Calculated properties

r2SCAN-D4//ωB97X-D3(BJ) run on gaseous RuI(CO)3, name: tricarbonyliodoruthenium (remark: not checked against measurements) finished: vertical ionization energy = 8.46 eV, adiabatic ionisation energy = 7.75 eV, adiabatic electron affinity (EA_a) = 3.02 eV